{"formula": "Pb3SnSe4", "sg": "Cmmm", "case": "on the lattice of Ca3SnSe4", "xc": "M05-2X", "remark": "doubtful: the run may have ended in a false, metastable or unconverged electronic or spin state", "theoretical smallest direct gap [eV]": 0.605}